Calculated properties

compound	symmetry	case	method	IP [eV]	experiment
CsGdCdTe₃ (cesium gadolinium cadmium telluride)	No. 63	(010) face	r2SCAN+rVV10	3.00	-
YBi₃O₆ (yttrium bismuth oxide)	No. 206	(111) face	r2SCAN meta-GGA	5.06	-
CuPt-ordered InGaP2	R3m	(11-20) surface	r2SCAN meta-GGA	5.42	-
InGeSe	R-3m	(0001) surface	r2SCAN+rVV10	5.73	-
Te₂BrCl	No. 12	(001) face	r2SCAN+rVV10	6.76	-
YSbO₄	No. 2	(001) face	r2SCAN meta-GGA	5.78	-
SnO (tin oxide)	No. 29	(010) face	r2SCAN+rVV10	5.20	SnO (P4/nmm): ionisation energy 4.65 eV (film, p-type, measured in air, photoelectron spectroscopy in air)
CaB₂O₄-I	-	(001) face	r2SCAN meta-GGA	6.49	-